Calculated properties

Calculations on the gas-phase reaction CrO2(NMe2)2 → CrO2H(NMe2) + MeN=CH2 with r²SCAN-D4//PBE0-D3(BJ) (remark: not checked against measurements) yield a ΔH(298 K) of reaction of 166.5 kJ/mol. With ωB97M-V//PBE0-D3(BJ), we obtain for the gas-phase reaction Ni(Me-amd)2 → Ni(CH3NC(CH3)NCH2) + HMe-amd (HMe-amd: N,N'-dimethylacetamidine, Me-amd: N,N'-dimethylacetamidinate) (remark: not checked against measurements; unsure, as CCSD(T) disagrees; spin-contaminated; a ground state's spin is unsure) an enthalpy change for the reaction at 298 K of 275.6 kJ/mol. With PBE0-D3(BJ)//ωB97X-D3(BJ), we obtain for the gas-phase reaction SiHCl3 + HCOOH → SiCl3OCHO + H2 a molar reaction enthalpy Δ_rH at T = 298 K of -64.3 kJ/mol. With PBE0-D3(BJ)//ωB97X-D3(BJ), we obtain for WF6 + (CH3)3CNH2 → W((CH3)3CNH)F5 + HF (protonolysis, gas phase) (remark: the same calculation in ωB97M-V missed its lab check on transition metals' reaction enthalpies) a molar reaction enthalpy Δ_rH at T = 298 K of 26.5 kJ/mol. Calculations on the gas-phase abstraction MoF6 + CH3 → MoF5 + CH3F with CCSD(T)//ωB97X-D3(BJ) (remark: the same calculation in ωB97M-V missed its lab check on transition metals' reaction enthalpies) yield a molar reaction enthalpy Δ_rH at T = 298 K of -102.7 kJ/mol. Calculations on the gas-phase reaction Hf(CH3)2Cp2 + cyclo[OSiH2OSiH2] → Hf(OSiH2OSiH2CH3)(CH3)Cp2 (second reactant: a molecular model of a siloxane ring of two Si; surface modeled: silica) with PW6B95-D3(BJ)//ωB97X-D3(BJ) (remark: not checked against measurements) yield a molar reaction enthalpy Δ_rH at T = 298 K of -217.0 kJ/mol. With rev-vdW-DF2//PBE0-D3(BJ), we obtain for the gas-phase reaction SiF2(CH3)2 → C2H6 + SiF2 (remark: not checked against measurements) an enthalpy change for the reaction at 298 K of 188.1 kJ/mol. With r²SCAN-D4//ωB97X-D3(BJ), we obtain for the gas-phase reaction Si(CH3)3(OCH3) + Si(O)(OSiH3)3 → Si(CH2)(CH3)2(OCH3) + Si(OH)(OSiH3)3 (second reactant: a molecular model of a non-bridging oxygen, which is an Si-O radical; surface modeled: silica) (remark: not checked against measurements) a molar reaction enthalpy Δ_rH at T = 298 K of -85.4 kJ/mol.